DFT results

Ti(OiPr)4 adsorbed on bare Cu(111), molecular adsorption, coverage 0.67 nm⁻² / r²SCAN+rVV10 / d_min(O_ads-Cu_surf): 2.22 Å / largest Δd(Ti-O) on adsorption: 0.038 Å / largest Δd(C-O) on adsorption: 0.031 Å